First-principles data

| compound | space group | system | method | remark | ⁶⁹Ga nuclear quadrupole coupling eQV_zz/h [MHz] | spin-up minus spin-down electron count in the atom's Voronoi cell [electrons] |
|---|---|---|---|---|---|---|
| wurtzite GaN | P63mc | Li on Ga's site next to P on N's site, charge +1, spin 1/2, about C1 symmetry, nucleus: Ga with 3 N at 1.88 to 1.90 Å, 2.94 Å from the atom with the most spin | DD-PBE0 on HSE06 geometries | this charge is never the stable one | 92.7 | 0.031 |
| β-Ga2O3 | C2/m | Fe on Ga's site next to Li on Ga's site, charge -1, spin 2, on the Ga site with 4 O at a mean 1.84 Å and the Ga site with 6 O at a mean 2.00 Å, about C1 symmetry, nucleus: Ga with 6 O at 1.93 to 2.07 Å, 3.03 Å from the atom with the most spin | r2SCAN on HSE06 geometries | - | 18.3 | 0.009 |